{"compound": "tetragonal EuMg3SiN4", "space_group": "I41/a, #88", "method": "r2SCAN", "N 2p electron count per atom (filled states)": 4.7, "barycentre of the filled part of the N 2p band referenced to the valence band edge E_v [eV]": -4.57}
{"compound": "Sc5Mg2Cu2In", "space_group": "P4/mbm", "method": "r2SCAN", "In 5p electron count per atom (filled states)": 3.0, "In 5p-band center vs. E_F (occupied states) [eV]": -1.95}
{"compound": "triclinic Sr2RhIrO8", "space_group": "P-1, #2", "method": "r2SCAN", "Rh 4d electron count per atom (filled states)": 6.7, "barycentre of the filled part of the Rh 4d band referenced to the valence band edge E_v [eV]": -3.95, "Ir 5d electron count per atom (filled states)": 5.9, "barycentre of the filled part of the Ir 5d band referenced to the valence band edge E_v [eV]": -5.73, "O 2p electron count per atom (filled states)": 4.8, "barycentre of the filled part of the O 2p band referenced to the valence band edge E_v [eV]": -3.04}
{"compound": "Mg6PdPt", "space_group": "R-3m", "method": "r2SCAN", "Pd 4d electron count per atom (filled states)": 9.7, "Pd 4d-band center vs. E_F (occupied states) [eV]": -3.18, "Pt 5d electron count per atom (filled states)": 9.5, "Pt 5d-band center vs. E_F (occupied states) [eV]": -3.32}
{"compound": "monoclinic La2CdIrO6", "space_group": "P21/c, #14", "method": "r2SCAN", "La 5d electron count per atom (filled states)": 1.2, "barycentre of the filled part of the La 5d band referenced to the valence band edge E_v [eV]": -4.15, "La 4f electron count per atom (filled states)": 0.2, "barycentre of the filled part of the La 4f band referenced to the valence band edge E_v [eV]": -3.01, "Cd 4d electron count per atom (filled states)": 9.9, "barycentre of the filled part of the Cd 4d band referenced to the valence band edge E_v [eV]": -8.14}
{"compound": "β-K2SO4-type thallium selenate", "method": "r2SCAN", "Tl 6s electron count per atom (filled states)": 1.9, "barycentre of the filled part of the Tl 6s band referenced to the valence band edge E_v [eV]": -2.38, "Tl 6p electron count per atom (filled states)": 0.5, "barycentre of the filled part of the Tl 6p band referenced to the valence band edge E_v [eV]": -3.00, "Se 4p electron count per atom (filled states)": 1.4, "barycentre of the filled part of the Se 4p band referenced to the valence band edge E_v [eV]": -5.48}
{"compound": "monoclinic BaCrSeO6", "space_group": "C2, #5", "method": "r2SCAN", "Ba 5p electron count per atom (filled states)": 5.9, "barycentre of the filled part of the Ba 5p band referenced to the valence band edge E_v [eV]": -11.00, "Cr 3d electron count per atom (filled states)": 3.9, "barycentre of the filled part of the Cr 3d band referenced to the valence band edge E_v [eV]": -2.88, "Se 4p electron count per atom (filled states)": 1.4, "barycentre of the filled part of the Se 4p band referenced to the valence band edge E_v [eV]": -7.00}
{"compound": "orthorhombic LaSc3Au2", "space_group": "Pmc21, #26", "method": "r2SCAN", "Au 5d electron count per atom (filled states)": 9.5, "Au 5d-band center vs. E_F (occupied states) [eV]": -5.26}
{"compound": "Bi3MnO6", "space_group": "Cmc21", "method": "r2SCAN+U", "O 2p electron count per atom (filled states)": 5.0, "barycentre of the filled part of the O 2p band referenced to the valence band edge E_v [eV]": -3.07}
{"compound": "triclinic PbCoHBP2O9", "space_group": "P-1, #2", "method": "r2SCAN+U", "Pb 6s electron count per atom (filled states)": 1.9, "barycentre of the filled part of the Pb 6s band referenced to the valence band edge E_v [eV]": -5.57, "Pb 6p electron count per atom (filled states)": 0.8, "barycentre of the filled part of the Pb 6p band referenced to the valence band edge E_v [eV]": -4.04, "Co 3d electron count per atom (filled states)": 7.2, "barycentre of the filled part of the Co 3d band referenced to the valence band edge E_v [eV]": -2.18}
{"compound": "triclinic C6H6N2O5", "space_group": "P-1, #2", "method": "r2SCAN+rVV10", "N 2p electron count per atom (filled states)": 3.2, "barycentre of the filled part of the N 2p band referenced to the valence band edge E_v [eV]": -3.63}
{"compound": "trigonal TiVCP", "space_group": "P-3m1, #164", "method": "r2SCAN", "Ti 3d electron count per atom (filled states)": 2.9, "Ti 3d-band center vs. E_F (occupied states) [eV]": -2.98, "V 3d electron count per atom (filled states)": 3.9, "V 3d-band center vs. E_F (occupied states) [eV]": -3.09, "C 2p electron count per atom (filled states)": 3.4, "C 2p-band center vs. E_F (occupied states) [eV]": -4.03}